{"compound": "Ba2Mg4Sb3As", "space_group": "Cm", "method": "DFT-PBEsol", "average distance between Sb and its 4 nearest neighbours [angstrom]": 2.878, "average distance between As and its 4 nearest neighbours [angstrom]": 2.756}